When Be23Fe4B4 (R-3m, #166) is calculated with r²SCAN, the K_0 is 165 GPa.

We ran r2SCAN+rVV10 on Be3Sb2P4 (P-1, #2) and found that its total magnetic moment per atom is 0.00 Bohr magnetons per atom.

We ran r²SCAN on SnIr5VScB2 (Pmc21, #26) and found that its E_form is -0.57 eV per atom.

When CuMoO4-III (P-1) is calculated with HSE06, the theoretical smallest valence-to-conduction band separation at the same k-point is 3.36 eV.